Q: What does SevenNet-l3i5 (machine-learned potential) give for CsRbSrCaAs2 in #25?
A: The volume per atom is 39.6 Å3/atom.

Task: estimate the hybrid DFT (HSE06) result for BeAg2SnS4 in I-42m.
Answer: calculated energy gap 1.50 eV

Q: What does BLYP give for NaIn2Br3 in #71 (remark: without LO-TO splitting)?
A: The highest Γ-point phonon frequency is 115 cm⁻¹.

Q: What does HISS give for Ba3SrCd2S6 in #8?
A: The calculated direct band gap is 3.611 eV.